Task: estimate the DFT-r2SCAN result for a neutral V vacancy in Co2VGa (Fm-3m) (V-rich) (remark: ends as Co on V's site beside a vacancy of Co).
Answer: formation energy 2.5 eV

Q: What does r²SCAN+U give for a neutral O vacancy in Ca2MnGaO5 (Ima2) (site 8c at 0.01 0.75 0.24, O-rich)?
A: The formation energy is 3.5 eV.

Task: estimate the r²SCAN+rVV10 result for a neutral Te vacancy in α-GeTe (R3m) (Te-rich chemical potentials).
Answer: formation energy 2.2 eV

Task: estimate the r²SCAN+rVV10 result for a neutral Zr vacancy in barium zirconium sulfide Ba2ZrS4 (P21/m) (Zr-rich chemical potentials).
Answer: formation energy 6.4 eV

Task: estimate the DFT-r2SCAN result for a neutral Se vacancy in stannite-type CuZn2InSe4 (Se-rich chemical potentials).
Answer: formation energy 2.9 eV

Task: estimate the DFT-r2SCAN result for a neutral O vacancy in NaHSO4 (P21/c) (site 4e at 0.28 0.07 0.13, O-rich).
Answer: formation energy 2.7 eV

Task: estimate the DFT-r2SCAN result for a neutral Bi vacancy in monoclinic SrBiO3 (2d site (0.5, 0, 0.5), under Bi-rich conditions).
Answer: formation energy 4.0 eV

Task: estimate the r²SCAN+rVV10 result for a neutral Sn vacancy in ilmenite-type TiSnO3 (R-3) (Sn-rich chemical potentials).
Answer: formation energy 2.5 eV

Task: estimate the DFT-r2SCAN result for a neutral Ti vacancy in titanium oxide Ti3O (P-31c) (Ti-rich chemical potentials).
Answer: formation energy 3.0 eV

Task: estimate the r²SCAN+rVV10 result for a neutral Cl vacancy in C10H14Cl4CoN4 (C2/c) (8f position, fractional coordinates 0.1, 0.05, 0.63, chlorine-rich environment).
Answer: formation energy 3.5 eV

Task: estimate the DFT-r2SCAN result for a neutral Ca vacancy in Ca3Si2O7 (P21/c) (site 4e at 0.29 0.56 0.01, Ca-rich).
Answer: formation energy 10.3 eV

Q: What does r²SCAN+rVV10 give for a neutral Ga vacancy in CdGaSbS (R3m) (Ga-rich chemical potentials)?
A: The formation energy is 2.5 eV.

Task: estimate the DFT-r2SCAN result for a neutral Hf vacancy in hafnium aluminum nitride Hf5Al3N (P63/mcm) (4d position, fractional coordinates 1/3, 2/3, 0, hafnium-rich environment).
Answer: formation energy 2.4 eV

Q: What does DFT-r2SCAN give for a neutral Ta vacancy in Ti7TaN8 (Fm-3m) (Ta-rich)?
A: The formation energy is 1.2 eV.

Task: estimate the DFT-r2SCAN result for a neutral Sr vacancy in strontium oxide SrO2 (Pnma) (Sr-rich chemical potentials).
Answer: formation energy 7.3 eV

Q: What does DFT-r2SCAN give for a neutral Cu vacancy in rhombohedral CuScO2 (Cu-rich chemical potentials)?
A: The formation energy is 1.2 eV.